{"formula": "CaMg₂Bi₂(0001)", "sg": "P3̄m1", "case": "slab thickness = 7.6 Å", "xc": "PBEsol", "mean distance to the nearest neighbour [Å]": 2.914, "distance between the film's outermost nuclei [Å]": 5.107, "shortest distance between two atoms [Å]": 2.809}
{"formula": "In₆AsP₂Sb₃(101̄0)", "sg": "P31m", "case": "slab thickness = 20.1 Å", "xc": "PBE", "mean distance to the nearest neighbour [Å]": 2.662, "distance between the film's outermost nuclei [Å]": 18.97, "shortest distance between two atoms [Å]": 2.526}
{"formula": "B2 NiAl", "sg": "Pm-3m", "case": "(110) surface, 8.1 Å film", "xc": "PBEsol", "mean distance to the nearest neighbour [Å]": 2.430, "distance between the film's outermost nuclei [Å]": 6.225, "shortest distance between two atoms [Å]": 2.386}
{"formula": "Cr", "case": "slab model of the (001) surface, approximately 10 Å thick, with Ni on the outermost Cr sites", "xc": "PBEsol", "mean distance to the nearest neighbour [Å]": 2.406, "height between the outermost atoms [Å]": 8.203, "distance from a replaced site to the nearest atom of the rest of the film [Å]": 2.399}
{"formula": "SnPtTe₄(1 0 0)", "sg": "C2/m", "case": "slab thickness = 5.5 Å", "xc": "PBEsol", "mean distance to the nearest neighbour [Å]": 2.750, "distance between the film's outermost nuclei [Å]": 3.171, "shortest distance between two atoms [Å]": 2.704}
{"formula": "TiW", "sg": "Cmmm", "case": "(010) surface, 4.5 Å film", "xc": "PBEsol", "mean distance to the nearest neighbour [Å]": 2.601, "distance between the film's outermost nuclei [Å]": 2.187, "shortest distance between two atoms [Å]": 2.510}
{"formula": "Ba₆SiGeI₄(0 1 0)", "sg": "Fdd2", "case": "slab thickness = 10.7 Å", "xc": "PBE", "mean distance to the nearest neighbour [Å]": 3.323, "distance between the film's outermost nuclei [Å]": 7.349, "shortest distance between two atoms [Å]": 3.075}
{"formula": "NiSi", "case": "(001) film, about 9 Å thick, with Ru for the outermost Ni", "xc": "PBEsol", "mean distance to the nearest neighbour [Å]": 2.332, "height between the outermost atoms [Å]": 7.660, "distance from a replaced site to the nearest atom of the rest of the film [Å]": 2.351}
{"formula": "AuCuSn8", "sg": "C222", "case": "(010) surface, 11.7 Å film", "xc": "PBE", "mean distance to the nearest neighbour [Å]": 2.787, "distance between the film's outermost nuclei [Å]": 8.685, "shortest distance between two atoms [Å]": 2.730}
{"formula": "CdCl2", "sg": "R-3m", "case": "sheet, 2 layers", "xc": "PBE+D3(BJ)", "mean distance to the nearest neighbour [Å]": 2.656, "height between the outermost atoms [Å]": 8.823, "mean spacing of the layers [Å]": 5.904}
{"formula": "PtNiSi₂(1 0 0)", "sg": "Pmn2₁", "case": "slab thickness = 3.5 Å", "xc": "PBE", "mean distance to the nearest neighbour [Å]": 2.249, "distance between the film's outermost nuclei [Å]": 1.794, "shortest distance between two atoms [Å]": 2.201}
{"formula": "YTlBr₄(0 1 0)", "sg": "Cmmm", "case": "slab thickness = 15.7 Å", "xc": "PBEsol", "mean distance to the nearest neighbour [Å]": 2.835, "distance between the film's outermost nuclei [Å]": 14.11, "shortest distance between two atoms [Å]": 2.711}
{"formula": "Zr2PtNi", "sg": "P21/m", "case": "(010) surface, 6.3 Å film", "xc": "PBE", "mean distance to the nearest neighbour [Å]": 2.629, "distance between the film's outermost nuclei [Å]": 4.349, "shortest distance between two atoms [Å]": 2.570}
{"formula": "TaNbSb₂(1 0 0)", "sg": "Imm2", "case": "slab thickness = 7.4 Å", "xc": "PBEsol", "mean distance to the nearest neighbour [Å]": 2.752, "distance between the film's outermost nuclei [Å]": 6.072, "shortest distance between two atoms [Å]": 2.634}
{"formula": "WSSe", "sg": "P-3m1", "case": "sheet, 1 layer", "xc": "PBE+D3(BJ)", "mean distance to the nearest neighbour [Å]": 2.455, "height between the outermost atoms [Å]": 3.261, "lattice constant a [Å]": 3.221}
{"formula": "CuAsS", "case": "slab model of the (001) surface, approximately 11 Å thick, with Bi on the outermost As sites", "xc": "PBEsol", "mean distance to the nearest neighbour [Å]": 2.244, "height between the outermost atoms [Å]": 10.46, "distance from a replaced site to the nearest atom of the rest of the film [Å]": 2.542}
{"formula": "NbWMo(0 1 0)", "sg": "Fmm2", "case": "slab thickness = 6.7 Å", "xc": "LDA", "mean distance to the nearest neighbour [Å]": 2.696, "distance between the film's outermost nuclei [Å]": 4.590, "shortest distance between two atoms [Å]": 2.665}
{"formula": "AuCu2", "sg": "P-3m1", "case": "(11-20) surface, 4.2 Å film", "xc": "PBE", "mean distance to the nearest neighbour [Å]": 2.533, "distance between the film's outermost nuclei [Å]": 2.938, "shortest distance between two atoms [Å]": 2.417}
{"formula": "L12 PtFe₃(1 1 1)", "sg": "Pm3̄m", "case": "slab thickness = 8.6 Å", "xc": "PBE", "mean distance to the nearest neighbour [Å]": 2.612, "distance between the film's outermost nuclei [Å]": 6.459, "shortest distance between two atoms [Å]": 2.584}
{"formula": "TiW₂CN₂(112̄0)", "sg": "P6̄m2", "case": "slab thickness = 5.7 Å", "xc": "PBEsol", "mean distance to the nearest neighbour [Å]": 2.049, "distance between the film's outermost nuclei [Å]": 4.150, "shortest distance between two atoms [Å]": 1.964}
{"formula": "Cd₅STe₄(112̄0)", "sg": "R3m", "case": "slab thickness = 9.0 Å", "xc": "PBEsol", "mean distance to the nearest neighbour [Å]": 2.687, "distance between the film's outermost nuclei [Å]": 7.499, "shortest distance between two atoms [Å]": 2.470}
{"formula": "CoFe(112̄0)", "sg": "R3̄m", "case": "slab thickness = 5.0 Å", "xc": "PBEsol", "mean distance to the nearest neighbour [Å]": 2.388, "distance between the film's outermost nuclei [Å]": 3.710, "shortest distance between two atoms [Å]": 2.368}
{"formula": "zinc-blende MgTe(1 1 0)", "case": "slab thickness = 6.9 Å", "xc": "PBE", "mean distance to the nearest neighbour [Å]": 2.761, "distance between the film's outermost nuclei [Å]": 4.913, "shortest distance between two atoms [Å]": 2.742}
{"formula": "MnFe₂Ni₃(1 1 0)", "sg": "Pmmm", "case": "slab thickness = 4.0 Å", "xc": "PBEsol", "mean distance to the nearest neighbour [Å]": 2.368, "distance between the film's outermost nuclei [Å]": 2.436, "shortest distance between two atoms [Å]": 2.349}